First-principles data

HSE06@PBE gives GeSi5 [Pm] (+1.2% shear deformation between [010] and [001]) a computed lowest direct bandgap of 1.182 eV.
r2SCAN predicts that B2Al4AsPSb4 [P3m1] (remark: doubtful: the gap is so narrow that the bands may be crossed or inverted) has a computed lowest direct bandgap of 0.051 eV.